Simulation summary

According to ωB97M-V/SMD//B3LYP-D4, the first TS of the aqueous MoO2(OH)-OMoO2OH + H3PO4 reaction (Mo-O bond breaking, cluster model of MoO3) (3 further explicit waters, etchant at 1 mol/L, a path on which the metal first binds the new group; at this point: Mo-O forms and H transfer) has a Wiberg index of the scissile Mo–O bond to the leaving group of 0.53, an intrinsic atomic orbital partial charge on the central molybdenum atom of 1.88 e, an IAO partial charge of the leaving oxygen atom of -0.79 e and a Wiberg bond order of the Mo–O bond being formed of 0.11.